DFT results

MS-PBEl run on Al8Pt2Rh3Ir3 in Fmm2 (remark: doubtful: it includes the strain energy of another functional's geometry) finished: ΔH_mix relative to Rh3PtAl4 (Pmmm) and Ir3PtAl4 (Pmmm) = 0.513 meV atom⁻¹